DFT results

With optB88-vdW, we obtain for the (001) surface of Au3Ag2Zn2 (C2/m) (6.3 Å film) (remark: doubtful) a density of states within about 0.2 eV of the Fermi level of 0.368 states/eV per atom.